- (110) AuPd4W surface (Pmmm), 6.8 Å film: DFT-PBEsol work function 5.2 eV
- (100) GaIn3P4 surface (I-42m), 5.8 Å film: r2SCAN+D3(BJ)-ATM surface energy 1.1 J/m²
- HgGeSe (Pmn21), (100) surface, 7.8 Å film: DFT-PBEsol mean distance to the nearest neighbour 2.594 Å, distance between the film's outermost nuclei 6.128 Å, shortest distance between two atoms 2.448 Å
- Cu2Nb, (110) thin film, about 10 Å thick ({100} on the underlying cubic axes), with Co for the outermost Cu: DFT-HSE06 calculated band gap 0.0 eV
- m-lanthanum orthoniobate, molybdenum substituting for lanthanum (Mo_La), 1 in 4: DFT-HSE06 (remark: doubtful: differences from other cells or methods may come from unequal k-meshes, smearings or other settings) largest spin moment on one atom 1.920 μB
- Rh4Ru (C2/m): DFT-r2SCAN elastic Debye temperature 518.4 K [expt.: Rh0.8Ru0.2 (alloy, Fm-3m): Debye temperature = 454.7 K (calorimetric, from 1.4 to 4.2 K data, low-temperature specific heat)]
- AlNi2Si3 (C2221): DFT-r2SCAN density of states within about 0.4 eV of the Fermi level 0.183 states/eV per atom
- (001) copper antimony disulphide surface (C2/c), 5.3 Å film: DFT-PBEsol electron affinity 4.5 eV [expt.: CuSbS2 (Pnma): electron affinity = 3.43 eV (XPS)]
- Mn4Nb5W (P4/mmm): PET-OMat-S (machine-learned potential) volume 15 Å³ per atom
- MoReS2Te2 (Imm2), (110) surface, 10.0 Å film: DFT-r2SCAN calculated smallest direct gap 0.408 eV
- (001) BiO4Y surface (P2/c), 8.2 Å film: DFT-PBEsol ionization potential 7.3 eV
- Ba4BiI5 (Immm), neutral I vacancy (6-fold site), 30-atom cell: WC (remark: doubtful) net spin moment of the cell 0.000 μB, largest spin moment on one atom 0.000 μB
- HfO4W (Cmmm): DFT-r2SCAN lattice constant a 6.764 Å, lattice constant b 6.935 Å, lattice constant c 3.049 Å, density 9.900 g/cm³, mean distance to the nearest neighbour 2.031 Å, shortest distance between two atoms 2.004 Å
- MoS3SeV (Pmm2), neutral copper interstitial (Cu_i), 24-atom cell: rVV10 density of states within about 0.4 eV of the Fermi level 0.475 states/eV per atom
- Mo5TaW4 (P4/mmm): PET-MAD-S 1.6 (machine-learned potential) bulk modulus 212 GPa
- In2GeTe (I-42d), (110) surface, 4.5 Å film: DFT-PBEsol surface energy 0.4 J/m²